DFT results

Task: estimate the r2SCAN result for Ba3Au2In3 (Cmcm).
Answer: In 5p PDOS per atom integrated over occupied states 2.7 and occupied In 5p band center relative to the Fermi level -1.82 eV

Task: estimate the r2SCAN result for the 119Sn Mössbauer resonance in PdSn2Sr (Cmcm).
Answer: average isomer shift relative to CaSnO3 or SnO2 1.94 mm/s

Q: What does r2SCAN give for Zn3Al2 (R-3m)?
A: The real permittivity ε′ at 633 nm is -44 and the imaginary part of the dielectric constant at a wavelength of 633 nm is 36.

Q: What does r²SCAN+rVV10 give for CaLaBi (I4/mmm)?
A: The ε_2 at 0.5 eV excluding the intraband (Drude) term is 16, the ε_2 at 0.75 eV excluding the intraband (Drude) term is 14, the ε_2 at 1 eV excluding the intraband (Drude) term is 8.6, the ε_2 at 1.25 eV excluding the intraband (Drude) term is 7.4, the ε_2 at 1.5 eV excluding the intraband (Drude) term is 6.3 and the ε_2 at 2 eV excluding the intraband (Drude) term is 9.4.

Task: estimate the r²SCAN + SOC result for I5In4Tl (R-3m).
Answer: valence-band spin splitting 0.00 meV, VB spin-splitting coefficient α 0.00 eV Å, conduction band spin-splitting energy 0.00 meV and coefficient α of the linear-in-k spin splitting in the conduction band 0.00 eV Å

Q: What does r2SCAN give for CCo2Ge2LaY (Cm) (remark: metallic, and in good metals electrons carry most of the heat)?
A: The K/G is 1.77, the speed of longitudinal sound waves is 5.02 km/s, the transverse speed of sound is 2.85 km/s, the Debye velocity is 3.17 km/s, the Debye temperature is 365 K and the minimum lattice contribution to the thermal conductivity is 0.89 W m⁻¹ K⁻¹.

Task: estimate the r2SCAN result for Al3RhY2 (P63/mmc).
Answer: G-modulus 65.3 GPa, Young's modulus 161 GPa, Poisson's ratio σ 0.24, ρ 5.21 g/cm³, hydrostatic bulk modulus 102 GPa and A^U 0.05

Q: What does r2SCAN give for Al4Co5Mg (P4/mmm)?
A: The worst-axis resistivity scaling figure of merit ρ_0 × λ is 31.0 ×10⁻¹⁶ Ω m².

Q: What does r2SCAN give for CrPdPt3 (C2/m)?
A: The absolute value of the spin moment μ_S at the Cr site (SOC included) is 2.92 μ_B.

Q: What does r2SCAN give for BaH(OH) (P4/nmm)?
A: The principal component of the electric field gradient at the barium site is -5.38 ×10²¹ V/m², the η_Q(Ba) is 0.00, the absolute value of the nuclear quadrupole coupling constant of barium is 30.7 MHz, the highest ν_NQR(Ba) is 15.4 MHz, the principal component of the electric field gradient at the oxygen site is 12.7 ×10²¹ V/m² and the η_Q(O) is 0.00.

Task: estimate the r²SCAN+rVV10 result for C7H15NO3 (P21).
Answer: K_0 16 GPa

Q: What does r²SCAN+U give for Br2Cl2Li2V (Cmmm)?
A: The electron effective mass along [001] is 1.6 m₀, the electron mass parallel to the b-axis is 14 m₀ and the electron mass parallel to the a-axis is 20 m₀.

Task: estimate the r2SCAN result for Ag2Ca4Zn (R-3m).
Answer: average Bader volume of Ca 17.3 Å³, average Bader volume of Ag 47.5 Å³ and average Bader volume of Zn 32.6 Å³

Q: What does r2SCAN give for Ca(OH)2 (slaked lime) (P21/c)?
A: The effective electron mass at 12° to the a* axis is 0.54 m₀ and the m_e* perpendicular to that axis is 0.48 m₀.

Task: estimate the r2SCAN result for ordered YRh2Ga1.5Al0.5 (P-4m2).
Answer: CIELAB lightness L* 78, CIELAB a* 2, b* (CIELAB color) -3 and C* 4

Q: What does r2SCAN give for ZrCu2Al5 (I4/mmm)?
A: The Zr 4d PDOS per atom integrated over occupied states is 3.6, the occupied Zr 4d band center relative to the Fermi level is -2.71 eV, the Cu 3d PDOS per atom integrated over occupied states is 9.7, the occupied Cu 3d band center relative to the Fermi level is -4.63 eV, the Al 3p PDOS per atom integrated over occupied states is 2.3 and the occupied Al 3p band center relative to the Fermi level is -4.42 eV.

Task: estimate the r2SCAN result for La14YMg (Amm2).
Answer: closest La–La contact distance 3.35 Å, La–Mg nearest-neighbor distance 3.47 Å and La–Y nearest-neighbor distance 3.56 Å

Task: estimate the r2SCAN result for Cu4Sr3Zn4 (Immm).
Answer: closest Cu–Cu contact distance 2.46 Å, Cu–Zn nearest-neighbor distance 2.49 Å, Sr–Zn nearest-neighbor distance 3.30 Å and Sr–Cu nearest-neighbor distance 3.31 Å

Task: estimate the r2SCAN result for LaIr2SnAs (P4/nmm).
Answer: principal component of the electric field gradient at the lanthanum site -1.83 ×10²¹ V/m², η_Q(La) 0.00, absolute value of the nuclear quadrupole coupling constant of lanthanum 9.13 MHz, highest ν_NQR(La) 1.96 MHz, principal component of the electric field gradient at the tin site -5.32 ×10²¹ V/m² and η_Q(Sn) 0.00

Q: What does r²SCAN shifted to the HSE06 gap give for La2O6W (Pmn21)?
A: The zero-frequency electronic refractive index is 2.06, the electronic contribution to the dielectric constant is 4.25, the real refractive index (589 nm) is 2.11, the long-wavelength refractive-index anisotropy is 0.007, the optical anisotropy Δn (589 nm) is 0.010 and the reciprocal dispersive power is 30.

Q: What does r2SCAN give for Zr8C3Sb2N3 (P-3m1)?
A: The Zr–C nearest-neighbor distance is 2.27 Å, the Zr–N nearest-neighbor distance is 2.29 Å and the Zr–Sb nearest-neighbor distance is 2.99 Å.

Q: What does r2SCAN give for Ge3MoY (P63/mmc)?
A: The worst-axis resistivity scaling figure of merit ρ_0 × λ is 51.0 ×10⁻¹⁶ Ω m².

Task: estimate the r²SCAN+rVV10 result for Cl6TlU (C2/m).
Answer: volume 29.7 Å³/atom

Task: estimate the r2SCAN result for CmIO5 (C2/c).
Answer: O 2p PDOS per atom integrated over occupied states 4.9 and oxygen 2p band centre (filled states only, valence band top at zero) -2.88 eV

Q: What does r2SCAN give for Ba2Au4Ge3As (P-4m2)?
A: The real permittivity ε′ at 633 nm is -3.1 and the imaginary part of the dielectric constant at a wavelength of 633 nm is 12.

Q: What does r2SCAN give for Ag8Ga4Mg (C2/m)?
A: The ε_2 at 0.5 eV excluding the intraband (Drude) term is 122, the ε_2 at 0.75 eV excluding the intraband (Drude) term is 77, the ε_2 at 1 eV excluding the intraband (Drude) term is 42, the ε_2 at 1.25 eV excluding the intraband (Drude) term is 26, the ε_2 at 1.5 eV excluding the intraband (Drude) term is 20 and the ε_2 at 2 eV excluding the intraband (Drude) term is 16.

Task: estimate the r2SCAN result for FeNi6Rh (P-6m2).
Answer: iron site moment 3.23 μ_B and rhodium site moment 0.91 μ_B

Task: estimate the r2SCAN result for IrPd2Al3 (P4/mmm).
Answer: real permittivity ε′ at 633 nm -5.0 and imaginary part of the dielectric constant at a wavelength of 633 nm 8.3

Q: What does r²SCAN+rVV10 give for ordered Rb2AuSb0.5P0.5 (Amm2)?
A: The volume is 33.7 Å³/atom.

Q: What does r2SCAN give for AlBMgO4 (Pnma)?
A: The mean Bader charge on magnesium atoms is 1.77 e, the mean Bader charge on aluminum atoms is 2.59 e, the mean Bader charge on boron atoms is 2.41 e and the mean Bader charge on oxygen atoms is -1.69 e.

Task: estimate the r²SCAN+rVV10 result for TcI4 (technetium tetraiodide) (P2/c).
Answer: principal component of the electric field gradient at the technetium site 2.18 ×10²¹ V/m², η_Q(Tc) 0.15, absolute value of the nuclear quadrupole coupling constant of technetium 6.79 MHz and highest ν_NQR(Tc) 1.13 MHz

Task: estimate the r2SCAN result for Sr2LaAl9 (R-3m).
Answer: ε_2 at 0.5 eV excluding the intraband (Drude) term 98, ε_2 at 0.75 eV excluding the intraband (Drude) term 72, ε_2 at 1 eV excluding the intraband (Drude) term 58, ε_2 at 1.25 eV excluding the intraband (Drude) term 43, ε_2 at 1.5 eV excluding the intraband (Drude) term 36 and ε_2 at 2 eV excluding the intraband (Drude) term 26